Computed values

Si(111) with a monolayer of H (one on each outermost Si atom), etch step (*Si)SiHCl2 + HF(g) → *SiH + SiHCl2F(g) (HF breaking the last Si-Si back bond), cell area 1.15 nm² by transition-state theory on r2SCAN+rVV10 (remark: this method missed its lab check on barriers) => log10 of the reaction rate per free site in s⁻¹ from the gas phase at 1 Torr and 25 °C -17.1, log10 of the reaction rate per free site in s⁻¹ from the gas phase at 1 Torr and 250 °C -8.6, log10 of the reaction rate per free site in s⁻¹ from the gas phase at 1 Torr and 600 °C -4.0, log10 k (k in s⁻¹, reaction from the adsorbed state, 25 °C) -11.5, log10 k (k in s⁻¹, reaction from the adsorbed state, 250 °C) -1.7
α-cristobalite SiO₂ cut along the (101) plane and hydroxylated to 4.9 Q³ Si–OH groups per nm², etch step (*O)3Si(NH2) + HF(g) → (*O)3SiF + NH3(g) (HF replacing NH2), cell area 1.63 nm² by transition-state theory on rev-vdW-DF2//r2SCAN+rVV10 (remark: r2SCAN+rVV10 missed its lab check on barriers) => log10 of the reaction rate per free site in s⁻¹ from the gas phase at 1 Torr and 250 °C 0.2, log10 of the reaction rate per free site in s⁻¹ from the gas phase at 1 Torr and 600 °C 1.0, log10 k (k in s⁻¹, reaction from the adsorbed state, 25 °C) -3.9, log10 k (k in s⁻¹, reaction from the adsorbed state, 250 °C) 3.3, log10 k (k in s⁻¹, reaction from the adsorbed state, 600 °C) 7.1